Calculated properties

* Ni1 Pt2 (space group I4/mmm): r2SCAN average volume per atom 13.9 Å³ per atom
* Cu1 Ga2 Sc2 (space group C2/m), (0 1 0) face, 6.2 Å slab: r2SCAN work function Φ 4.10 eV
* Ba7 S14 Tl12 Zn2 (space group P1), intermediate defect pair: r²SCAN+rVV10 binding energy E_b of the defect pair (negative for attraction) -0.471 eV
* Cr2 W1 (space group Fd-3m), neutral W vacancy, supercell size: 24 atoms, chemical potential limit: Cr-rich: optPBE-vdW defect formation energy 3.52 eV
* ordered Cd0.6Hg0.4Te (space group Imm2), (1 0 0) face, 4.6 Å slab: r²SCAN+D3(BJ) ionization energy 5.44 eV
* Cu3 Sr1 (space group C2/m), Ba substituting for Sr (20-fold site), substituted fraction x = 1/9: r2SCAN average DOS within approximately ±0.4 eV of the Fermi level 0.446 states/eV per atom
* Ir1 La2 (space group P-3m1), (10-10) face, 3.6 Å slab: HSE06 calculated energy gap 0.00 eV
* Mn1 O6 Sr1 Te1 (space group P312), neutral Sr interstitial, relative to the pure elements, supercell of 27 atoms: r2SCAN defect formation energy -2.35 eV